Simulation summary

Compound & Case & Functional & Remark & Inclination of the molecular tails to the surface normal [deg] \\
\hline
pristine (1$\bar{1}$02) face of the α polymorph of Al$_{2}$O$_{3}$ & ordered monolayer of the phosphonic acid C18H39O3P (R-PO(OH)2 → RPO3H* + H*, R = octadecyl, H* on a surface anion), 4.11 molecules per nm², 1 per cell & rev-vdW-DF2 & this kind of calculation missed its lab check; such tilts were far too large & 46 \\
bare Au(111) & ordered monolayer of the carboxylic acid C11H5F17O2 (R-COOH → RCOO* + ½ H2, R = 1H,1H,2H,2H-perfluorodecyl), 3.43 molecules per nm², 1 per cell & rev-vdW-DF2 & this kind of calculation missed its lab check; such tilts were far too large; without the herringbone reconstruction & 36 \\